Computed values

Formula	Case	Theory	Remark	Result
Co diffusion along the Σ17 (410)[001] symmetric tilt grain boundary in fcc Cu	-	RPBE	the same calculation in r2SCAN missed its lab check	vacancy-mediated migration barrier of substitutional Co on Cu sites along [001], as an Co–vacancy pair 0.66 eV; vacancy-mediated migration barrier of substitutional Co on Cu sites along [1-40], as an Co–vacancy pair 0.75 eV; Co interstitial/interstitialcy migration energy, [001] direction 0.23 eV
Co diffusion along the coincidence interface of Cu(111) with Ta-terminated trigonal Ta2N(0001)	periodic interface cell with 13:9 surface cells, 13.9° between the lattices, Ta$_2$N strain -1.2% × -1.2%	r²SCAN	this method missed its lab check; an idealized interface	vacancy-mediated migration barrier of substitutional Co on Cu sites along [-101], as an Co–vacancy pair 1.40 eV; vacancy-mediated migration barrier of substitutional Co on Cu sites along [1-21], as an Co–vacancy pair 1.40 eV
Co diffusion along the coincidence interface of Cu(111) with Al-terminated wurtzite AlN(0001)	periodic interface cell with 13:9 surface cells, 13.9° between the lattices, AlN strain -2.2% × -2.2%	r²SCAN	this method missed its lab check; an idealized interface	vacancy-mediated migration barrier of substitutional Co on Cu sites along [-101], as an Co–vacancy pair 0.96 eV; vacancy-mediated migration barrier of substitutional Co on Cu sites along [1-21], as an Co–vacancy pair 0.96 eV; Co interstitial/interstitialcy migration energy, [-101] direction 0.85 eV; Co interstitial/interstitialcy migration energy, [1-21] direction 0.85 eV